compound; symmetry; case; theory; theoretical E_g (direct) [eV]; observed
K2MgCdAs2; P-4m2; -; HSE; 1.311; -
rhombohedral PbSc2GeO6; No. 146; fixed PbSc2SnO6 cell; HSE; 3.506; -
monoclinic ZnAl2SeS3; No. 8; -; HISS; 4.102; -
orthorhombic SrCaMgPAs; No. 36; -; r²SCAN; 1.724; -
cubic CdThF6; No. 225; -; r²SCAN+D3(BJ); 6.960; -
In3Al2As5; I-4m2; on the lattice of In3Al2P5; HSE; 1.666; -
tetragonal BeHg4Se5; No. 82; -; HISS+SOC; 0.854; -
trigonal barium metatantalate; No. 162; under biaxial strain of +1.6% in the (0001) plane; HSE; 5.707; unstrained BaTa2O6 (tetragonal, P4/mbm): band gap 3.8 eV